First-principles data

Calculations on cleavage of iodine from surface-bound SiIN(CH3)2, with SiN(CH3)2 and I both staying adsorbed, on Mo5Si3(110) terminated by silicon with optB88-vdW//rev-vdW-DF2 (remark: the same calculation in rev-vdW-DF2 missed its lab check) yield an activation barrier from the adsorbed reactant of 0.18 eV. With HSE06, we obtain for Si on the Ga site paired with Be on the Ga site (Si_Ga–Be_Ga) in β-gallium(III) oxide (C2/m, monoclinic) (charge-state-specific ground-state geometry) (remark: not checked against measurements) a relaxation volume (charge +1, Fermi level at the valence band top) of -10.7 Å³ and a relaxation volume (charge +1, Fermi level at the conduction band bottom) of -3.3 Å³. With HISS, we obtain for a threefold-coordinated As atom (two Ga neighbors, one Al neighbor, one dangling bond) near the Al2O3/As-terminated GaAs(001) interface (1.0 Å into the GaAs from interface 2, the lower As-terminated (001) face of GaAs against Al2O3, total charge +1, reaction: among the atoms of As-H, a step that breaks As-H and forms As-H and As-As) (remark: one path at one site in one model; a more direct path may be much lower; not checked against measurements) an energy of the transition state relative to the neutral passivated site alone and a hole at the valence edge of GaAs of 0.97 eV. With LDA, we obtain for polar orthorhombic ZrO2 (space group 29) with cation-site Ba at 6.25% and compensating O vacancies on 3.12% of the O sublattice (in-plane lattice fixed to the polar phase's (111) plane at 0% biaxial strain, most stable orientation of this phase, one Zr30Ba2O62 special quasirandom structure) (remark: not checked against measurements) a shortest edge of the pseudocubic cell of 5.008 Å, a middle edge of the pseudocubic cell of 5.084 Å and a longest edge of the pseudocubic cell of 5.256 Å. With RPBE ΔSCF on r2SCAN+rVV10 geometries, we obtain for a surface Ir atom (bonded to 9 Ir, and to N of the adsorbate; 1.1 Å below the adsorbate-free surface's top heavy atom) beside intact adsorbed HNEtMe on O-covered Ir(111) (0.25 ML, fcc sites, 2×2) (0.98 nm⁻² coverage) (remark: its lab check passed, but had no case like this) a core-level Ir 4f7/2 binding energy (from the Fermi level, calibrated to one measured line) of 60.48 eV and a core-level Ir 4f7/2 binding-energy shift (relative to the substrate's own line) of -0.33 eV. With LAK on r2SCAN geometries, we obtain for a Ga atom (bonded to 5 O; to 4 O without the defect; 3.76 Å from the defect) at an O vacancy holding two H (charge 0; as two H on metals; the missing O was bonded to 2 Ga and 1 Zn; nearest metals Ga at 1.8 Å, Ga at 2.4 Å, Zn at 2.6 Å, Ga at 3.0 Å and Ga at 3.6 Å) in a-In–Ga–Zn–O with cation ratio In:Ga:Zn = 1:4:1 (remark: such values missed their lab check; a learned potential made the glass; includes a lasting rearrangement of the glass) a quadrupole coupling C_Q of ⁷¹Ga of -8.3 MHz. Calculations on an O atom (bonded to 2 In and 1 Ga; 3.00 Å from the defect) at interstitial H (charge +1; as a hydroxyl; nearest metals Ga at 2.5 Å, In at 2.6 Å, In at 2.6 Å, In at 2.8 Å and Zn at 3.2 Å) in a-In–Ga–Zn–O with cation ratio In:Ga:Zn = 2:3:1 with r²SCAN (remark: not checked against measurements; a learned potential made the glass; includes a lasting rearrangement of the glass; without the cell's charged background, about 0.2 eV higher per unit of positive charge; with the core hole its sign may differ) yield an initial-state O 1s binding-energy shift (relative to its element's mean in the defect-free film) of -0.20 eV and an initial-state O 1s binding-energy shift (relative to the same atom without the defect) of -0.14 eV. With r²SCAN, we obtain for He migration by the interstitial mechanism in IrSi (Pnma) (on the way He takes a site of Si and pushes that atom out, at the highest saddle for diffusion along [010], He next to 4 Si and 6 Ir, host Si displaced off the lattice sites) (remark: rough, from a coarse k-mesh) a relaxation volume of 8.4 Å³. Calculations on the reaction ZrCp(NMe2)3 → Zr(C5H5)(NMe2)2* + NMe2* (dissociative adsorption) on bare, siloxane-bridged (0001) surface of α-quartz SiO2 (calculated in a cell of 1.44 square nanometers) with HSE06-D3(BJ)//r2SCAN+rVV10 with a ωB97M-V cluster correction (remark: r2SCAN+rVV10 missed its lab check on barriers; may be largely strain; the saddle may be that of another motion) yield an activation barrier (from the adsorbed state) of 2.81 eV, a transition-state energy (relative to the separated reactants) of 2.01 eV and an overall barrier (largest rise from any state to a later one) of 2.81 eV. Calculations on the recoil ejection of Hf from the surface of monoclinic HfO2(-111), initially bare, with O replaced by 2 Cl at 3.1 per nm² (kick along the outward normal to the Hf atom, which has 4 Hf-O and 2 Hf-Cl bonds to the surface and lies 2.33 Å below the highest atom, 1.31 nm² cell at 0 K, one trajectory after a recoil of 21.91 eV, the departing fragment being the kicked atoms with any ligands that hung on them, less any that have broken away) with r2SCAN molecular dynamics (remark: may be off, as the trajectory didn't conserve energy well) yield a rise of the departing fragment (at 10.52 fs) of 0.50 Å, a rise of the departing fragment (at 22.73 fs) of 1.04 Å, a rise of the departing fragment (at 36.5 fs) of 1.57 Å, a rise of the departing fragment (at 49.27 fs) of 2.00 Å, a rise of the departing fragment (at 67.8 fs) of 2.53 Å and a rise of the departing fragment (at 89.2 fs) of 3.01 Å. With r2SCAN+rVV10, we obtain for CF adsorbed on bare cubic TaN(100), distorted (coverage 0.65 per nm², reacted: split into C (on N and Ta) and F (on Ta), 1 C-F bond opened) (remark: this method missed its lab check; the thin slab distorts; the surface is metastable, as it has a lower form; other products may be lower) a reactive adsorption energy from the gas (negative if exothermic) of -7.44 eV. With harmonic transition-state theory on r2SCAN+rVV10//rev-vdW-DF2, we obtain for AlCl3* → AlCl2* + Cl* on F-precovered, Al-terminated Al3Ti(110) (15.0 F/nm²) (1.4 nm² of surface per periodic cell) (remark: the same calculation in rev-vdW-DF2 missed its lab check on clean surfaces' barriers; the surface itself rearranges; the layer rearranges into a lower form than its reference; an adsorbed state may be short-lived; the saddle has no imaginary mode on a rigid slab; counts from the reactant's rearranged layer; may include a further rebuilding of the surface; may be too fast, as any rise to the separated fragments isn't counted) a log10 of the forward rate constant in s⁻¹ (200 °C) of 4.0, a log10 of the forward rate constant in s⁻¹ (300 °C) of 5.5 and a log10 of the forward rate constant in s⁻¹ (400 °C) of 6.5. Calculations on Cr on the Hf site (Cr_Hf) in HZO (Pc, monoclinic) (net magnetization 1 μB (q = +1), 2 μB (q = 0)) with HSE06 (remark: the host also self-traps holes; such energies were too low in their lab check) yield a vertical photoionization energy (hole release from charge +1) of 2.40 eV. Calculations on SnS-structured monolayer SnGeSeTe with Ge and Se uppermost and Sn and Te lowermost (optimized from a polar starting geometry) with LDA (remark: not checked against measurements; another form is lower than the polar one) yield a calculated band gap of 0.67 eV. Calculations on (Sc, Li) co-doped anatase TiO2 (1 Sc_Ti + 1 Li_i in 16 f.u.) (lowest-energy ordering found, stress-free Pmm2 structure, ideal anatase setting with a ≤ b) with PBEsol (remark: not checked against measurements; includes local shifts around the defects) yield a mean polar displacement of Ti along a of 0.000 Å, a mean polar displacement of Ti along b of 0.000 Å, a mean polar displacement of Ti along c of 0.001 Å and an ionic polarization from formal charges of 0.9 μC/cm². Calculations on MgZnO2 (Pmc2₁) with 12.5% In substitution for Mg (2.6×10²¹ cm⁻³) (ordered-alloy model without spin-orbit coupling, periodic arrangement of neutral dopant atoms, undoped bulk r2SCAN cell dimensions) with r²SCAN (remark: not checked against measurements) yield a Fermi level above the conduction band edge (undoped host with as many electrons in rigid bands) of 1.563 eV and a density of states at the Fermi level (undoped host with as many electrons in rigid bands) of 3.4e+21 per eV per cm³. With ωB97M-V/SMD//B3LYP-D4, we obtain for the transition state in the aqueous oxidation of the Si-H bond of Si-H at a corner of a ten-atom cage cut from silicon and capped with H, as on a (111) face (a cluster model of silicon) by H2SO5 (3 further explicit waters, etchant at 1 mol/L, its parts already together, one-step oxidation; at this point: Si-O forms, H-O forms, Si-H breaks, O-O breaks and H transfer) (remark: probably too high, as this functional overestimates saddles with a long O-O bond) a Si-H Wiberg bond order (bond to the leaving group) of 0.67, an intrinsic atomic orbital charge on the central Si of 0.05 e, an intrinsic atomic orbital charge on the leaving H of 0.01 e and a Si-O Wiberg bond order (forming bond) of 0.10. With r2SCAN+rVV10, we obtain for one Ar atom in MgSiO3 in non-crystalline form (at one cell's bottleneck, in a ring of 3 Mg, 3 Si and 6 O atoms, centred 2.03 Å from the nearest atom of the undisturbed glass, closest contact Ar to O 2.60 Å) (remark: a learned potential made the glass; bonds of the glass change; one of the path's saddles is unconfirmed, so the barrier may be too low; a lower path may be missing) a length of the hop over the barrier of 4.6 Å, a largest net move of an atom of the glass in the hop over the barrier of 2.3 Å, a barrier of that single hop from its shallower side (at coarser settings) of 0.70 eV and a barrier of that single hop from its deeper side (at coarser settings) of 2.48 eV. Calculations on AlI3(ads) on (Al,Rh)-terminated RhAl(110) with preadsorbed Al (15.8 nm⁻²) (1.01 nm² of surface per periodic cell) with RPBE//rev-vdW-DF2 (remark: the same calculation in rev-vdW-DF2 missed its lab check on clean surfaces; the surface itself rearranges) yield an adsorption energy (negative if bound) of -1.35 eV. With binary-encounter-Bethe (BEB) theory on G0W0 levels//ωB97X-D3(BJ), we obtain for gaseous IrO(OH)2 (name: dihydroxooxoiridium) (remark: not checked against measurements) a peak total electron-impact ionization cross section of 11.5 Å² and an electron energy at the peak of the ionization cross section of 88 eV. Calculations on gaseous Sn(vinyl) (name: vinyltin) with binary-encounter-Bethe (BEB) theory on Hartree-Fock orbitals with an ωB97M-V threshold (remark: this method missed its lab check) yield a peak total electron-impact ionization cross section of 9.99 Å². Calculations on the gas-phase oxidative addition Mo(CH2CHCHCH2)2 + SiH2Cl2 → Mo(CH2CHCHCH2)2(SiH2Cl)Cl with PW6B95-D3(BJ)//ωB97X-D3(BJ) (remark: the same calculation in ωB97M-V missed its lab check on activation energies) yield a transition-state enthalpy at 298 K (relative to the separated reactants, singlet path, step 2 of 2) of -121.8 kJ/mol. With PBEsol on r2SCAN+rVV10 geometries, we obtain for a shorted capacitor of wurtzite Al0.75Y0.25N (0001) between B-ended ZrB2(0001) electrodes (8 cation planes thick, ordered alloy with zigzag chains of the rarer cation, AlB2-type ZrB2 strained to fit the film, abrupt single-domain model) (remark: the same calculation in HSE06 missed its lab check; the electrode is strained by up to 5.6%) an electron barrier (interface that the polarization points away from) of 0.72 eV, an electron barrier (interface that the polarization points toward) of 1.68 eV, a hole barrier (interface that the polarization points away from) of 2.00 eV and a hole barrier (interface that the polarization points toward) of 1.04 eV. With rev-vdW-DF2 + harmonic transition-state theory, we obtain for outward diffusive transport of O at the mixed Co–Si termination of CoSi2(110) (absorbed O (up to 2.15 Å deep) to adsorbed, each in its lowest-energy site, 1.2 atoms/nm²) (remark: not checked against measurements; a lower route may have been missed) a log10 of the rate constant in s⁻¹ (200 °C) of 5.5, a log10 of the rate constant in s⁻¹ (300 °C) of 6.8 and a log10 of the rate constant in s⁻¹ (400 °C) of 7.7.